zinc-blende indium phosphide, Se_P-Hᵢ pair, charge 0, C3v symmetry, local vibrational mode: the 2nd highest of 2 found about its light atoms, a bend or wag of H across its bond to In, 2-fold degenerate; RPBE at r²SCAN's lattice; harmonic vibrational frequency (64-site supercell, single k-point) 658 cm^-1
C dangling bond (backed by three C) with added H near the interface of SiO2 on diamond(111), 0.9 Å into the diamond from interface 2; DFT-HSE06 (remark: one site in one model; a lower structure may be missing; not checked against measurements); binding energy Eb referenced to an isolated H atom, positive for a bound state, with the defect charge unchanged at 0 4.49 eV; binding energy (positive if bound) relative to a free H atom (Fermi level at the VBM of diamond) 4.49 eV; binding energy (positive if bound) relative to a free H atom (Fermi level at mid-gap of diamond) 4.49 eV; binding energy (positive if bound) relative to a free H atom (Fermi level at the CBM of diamond) 2.39 eV
SiF₂I(ads) → SiFI(ads) + F(ads) on HfSi(210) (Si termination, b < c < a setting); r²SCAN+rVV10//rev-vdW-DF2 (remark: not checked against measurements); energy change of the surface reaction, each species adsorbed on its own 0.09 eV
the aqueous cleavage of the Zr-O bond of Zr(OSiH3)2(OH)-OSiH3 (a cluster model of a silicate of Zr) by H2O2 (keeping its O-O bond), 3 further explicit waters, etchant at 1 mol/L, a path on which the metal first binds the new group; LC-ωPBE-D3(BJ)/SMD//B3LYP-D4 (remark: this method missed its lab check; the metal has fewer neighbors than in many solids, so may react far more easily than its film; the metal may hold too few waters; ωB97M-V's barriers on metals are below measured ones; forms with a further bridge, which can be much lower, were left out); maximum Gibbs energy rise from the reactants or any minimum to a later transition state at 25 °C 36.3 kJ mol⁻¹; log10 of the per-bond transition state theory rate in s⁻¹ at 25 °C in 1 M etchant 6.4
hydroxylated α-cristobalite SiO₂(101) (single silanols, 4.9 OH/nm²), band of the O-H stretch of OH bonded to Hf (mixed with the O-H stretch of OH bonded to Hf and In; one mode per cell) at the reacting site after the step Hf-O-H* + InMe3 → Hf-O-InMe2* + CH4 (earlier: HfCl4 binds at O-H and loses Cl as HCl, then H2O replaces the grafted group's Cl with OH, releasing HCl (three times)), 1.6 nm² cell; r²SCAN+rVV10 (remark: the product may have lower forms); average bond length for the stretching mode 0.959 Å; longitudinal Cartesian force constant between the bonded atoms 51.1 eV/Å²; relative contribution of the named vibration to the band 68 %
amorphous phase of In-Ga-Zn-O with 1:2:1 cation stoichiometry, O atom (bonded to 1 In and 2 Ga; 2.64 Å from the defect) at an O vacancy holding two H (charge 0; as two H on metals; the missing O was bonded to 2 In, 1 Ga and 1 Zn; nearest metals Zn at 2.1 Å, In at 2.2 Å, Ga at 2.3 Å, In at 2.4 Å and In at 3.3 Å); DFT-r2SCAN (remark: not checked against measurements; a learned potential made the glass; with the core hole its sign may differ); O 1s BE shift (initial state only) vs. mean O BE of the defect-free film 0.27 eV; initial-state O 1s core-level shift (CLS) from the same atom's binding energy in the pristine structure 0.19 eV
the reaction Al(Me-amd)(CH3)2* → Al(Me-amd)(CH3)* + CH3* on Al/Cu-terminated η2-CuAl(001) (axes b < c < a), Me-amd: N,N'-dimethylacetamidinate; rev-vdW-DF2 (remark: this method missed its lab check); forward barrier Ea,fwd, referenced to the adsorbed reactant 0.42 eV; ETS − E(gas-phase reactant) -1.49 eV
surface-fluorinated (1̄11)-oriented monoclinic HfO₂ (fluorine areal density 18.3 nm⁻²), N atom (bonded to N and C, and to Hf of the surface) of intact adsorbed benzotriazole, coverage 0.76 per nm²; HSE06 ΔSCF on r²SCAN+rVV10 geometries (remark: not checked against measurements; the surface is metastable, as it has a lower form; a bond of the surface opens); core-level N 1s binding-energy shift (relative to N bonded to N and C in gaseous benzotriazole) 2.01 eV
OH on clean β-Si₃N₄(101̄0), coverage 0.76 per nm², intact; r²SCAN+rVV10 (remark: not checked against measurements); E_ads (negative for stable adsorption) -5.62 eV
Ge diffusion along the fcc Cu Σ3[11̄0](111) STGB; DFT-r2SCAN (remark: this method missed its lab check); energy barrier for migration along [11̄0] of the pair formed by Ge on a Cu site and a Cu vacancy 0.81 eV; energy barrier for migration along [112̄] of the pair formed by Ge on a Cu site and a Cu vacancy 0.81 eV
hafnon (hafnium silicate), N_O-P_Si pair, charge -2, atom: N with 1 P at 1.56 Å and 2 Hf at 2.11 to 2.14 Å, part of the defect; HSE06 ΔSCF on r²SCAN geometries (remark: such values missed their lab check); N 1s XPS chemical shift vs. N on the O site (q = -1) 0.25 eV
a free-standing (001) film of 6 cation layers cut from antipolar orthorhombic (Pbca) ZrO2, indexed on a 10.1 × 5.3 × 5.1 Å cell, bare, doped with 1 Al for Zr and 1 interstitial H per 53 Å² cell, dopants in the outermost cation layer; r²SCAN+rVV10 (remark: this method missed its lab check; includes a lasting rearrangement of the host with the dopants in the middle; includes a rearrangement of a face with the dopants in the middle); energy of segregation from the centre of the film (negative if exothermic) -1.764 eV per Al
RuTi in Pm3̄m, #221, In diffusing by the vacancy mechanism, on Ru's site, paired with a vacancy of Ru, rich limits set by the pure elements or spontaneous vacancies, ignoring other compounds; RPBE on r²SCAN geometries (remark: the same calculation in r2SCAN missed its lab check; a structure wasn't relaxed in its final electronic state; an upper bound; diffusion in real samples may be far faster); Ea for diffusion, equilibrium cv, Ru-rich 6.28 eV; Ea for diffusion, equilibrium cv, Ti-rich 4.79 eV
praseodymium-doped HfO₂, antipolar orthorhombic phase (Pbca), 12.5% of cation sites doped, 3.12% of oxygen sites vacant as compensation, stress-free, one quasi-random Hf28Pr4O62 cell; DFT-r2SCAN (remark: not checked against measurements); pseudocubic lattice parameter, shortest axis 5.091 Å; intermediate pseudocubic lattice parameter 5.156 Å; longest pseudocubic lattice parameter 5.258 Å
cobalt disilicide in Fm3̄m, #225, Cd diffusing by the vacancy mechanism, on Si's site, paired with a vacancy of Si; PBEsol on r²SCAN geometries (remark: the same calculation in r2SCAN missed its lab check; a structure wasn't relaxed in its final electronic state); extrinsic diffusion activation energy (fixed vacancy concentration) 0.64 eV
4H-SiC in P63mc, vanadium (V, which isn't a vacancy) on Si's site next to interstitial H, on the quasi-cubic site of Si, net spin 1 μB at charge +1 and 2 μB at charge 0; DFT-r2SCAN (remark: such energies were too low in their lab check); vertical emission energy for radiative electron capture at charge state +1 1.10 eV; vertical optical ionization energy, electron to the conduction band, initial charge state 0 2.00 eV; Eem for hole capture at q = 0 (vertical, if radiative) 0.61 eV; E_opt (vertical), hole photoionization to the valence band from charge +1 1.50 eV
(001) surface of monoclinic ZrO₂, bare and reconstructed, recoil ejection of O from the surface, kick along the outward normal to the O atom, which has 3 O-Zr bonds to the surface and lies 1.62 Å below the highest atom, 1.07 nm² cell at 0 K, one trajectory after a recoil of 12.44 eV; r²SCAN molecular dynamics; restoring force on the oxygen atom at t = 40.57 fs 1.92 eV/Å; restoring force on the oxygen atom at t = 50.78 fs 1.29 eV/Å; restoring force on the oxygen atom at t = 62.64 fs 0.86 eV/Å; restoring force on the oxygen atom at t = 78.47 fs 0.55 eV/Å; restoring force on the oxygen atom at t = 96.2 fs 0.22 eV/Å
H₂* → 2 H* on Ni/Si-terminated NiSi(111) with 6.9 Cl atoms per nm² preadsorbed, 1.16 nm² cell; rev-vdW-DF2 (remark: DFT didn't follow the whole path); r‡(H–H), breaking bond 1.55 Å; magnitude of the imaginary frequency at the transition state in the rigid-slab approximation 616 cm^-1; net atomic Bader charges summed over the adsorbate in the transition state -0.13 e; ZPE(TS) − ZPE(reactant state) 0.01 eV
defect complex of N_O and H near the interface of amorphous HfO₂ on amorphous InGaZn₄O₇, 6.7 Å into the amorphous InGaZn4O7 from interface 1; HISS (remark: one site in one model; includes a wider rearrangement of the stack; an unsure charge correction; its depth differs with its charge; the passivant doesn't stay bonded at the defect; not checked against measurements); binding energy Eb referenced to an isolated H atom, positive for a bound state, with the defect charge unchanged at +5 3.47 eV; binding energy Eb referenced to an isolated H atom, positive for a bound state, with the defect charge unchanged at +4 2.00 eV; dissociation energy for release of a free H atom, EF = E_VBM of a-InGaZn₄O₇ 6.11 eV; energy gain on capture of a free H atom (positive if bound), Fermi level at the centre of the a-InGaZn₄O₇ gap 4.41 eV
a-In-Ga-O (cation ratio In:Ga = 1:2), O atom (bonded to 1 In and 2 Ga; to 2 In and 1 Ga without the defect; 2.49 Å from the defect) at an O vacancy (charge +2; the missing O was bonded to 3 Ga; nearest metals Ga at 2.2 Å, Ga at 2.6 Å, Ga at 2.6 Å, Ga at 3.1 Å and Ga at 3.2 Å); DFT-r2SCAN (remark: such values missed their lab check; a learned potential made the glass; includes a lasting rearrangement of the glass); C_Q(¹⁷O) 6.21 MHz; EFG tensor asymmetry 0.45
a-In-Ga-O (cation ratio In:Ga = 3:1), O atom (bonded to 3 In and 1 Ga at 1.88 to 2.33 Å), defect-free, quenched sample 7; DFT-r2SCAN (remark: such values missed their lab check; a learned potential made the glass); C_Q(¹⁷O) 2.74 MHz; EFG tensor asymmetry 0.27
monoclinic gallium oxide, Re_Ga, on the Ga site with 6 O neighbours at a mean 2.00 Å, net spin 0 μB at charge +4 and 1 μB at charge +3, in a metastable form at charge +4; HISS (remark: the carrier changes its orbital on the way; such barriers missed their lab check, and real ones can be far lower); Marcus electron-capture barrier, q = +4 2.32 eV
α-alumina in R3̄c, #167, C_Al-F_O pair, charge +1, spin 1/2, about C1 symmetry, nucleus: F with 3 Al at 1.85 to 2.11 Å, part of the defect, 2.97 Å from the atom with the most spin; DFT-HSE06 (remark: in a test radical the isotropic part was over 25% off the all-electron value); ¹⁹F hyperfine A-tensor eigenvalue with the smallest absolute value 8.79 MHz; intermediate-magnitude principal value of the ¹⁹F hyperfine tensor 9.77 MHz; largest-magnitude principal value of the ¹⁹F hyperfine tensor 15.7 MHz; core spin-polarization component of the ¹⁹F isotropic HFCC -0.01 MHz
a-HfO₂/a-In₃GaZn₂O₈ stack, added N atom (bonded to 1 H at 1.02 Å, 1 Zn at 1.96 Å and 2 Hf at 2.12 to 2.19 Å; at the interface) at an O vacancy with added NH (charge 0; 0.1 Å into the amorphous In3GaZn2O8 from the interface) in a stack; HSE06 ΔSCF (remark: atoms' shifts narrowly missed their lab check; one small model of the interface; a lower structure may be missing); core-level N 1s binding energy (on a scale that puts the mean O 1s line of the amorphous HfO2 at 531 eV, calibrated to one measured line of each element) 397.40 eV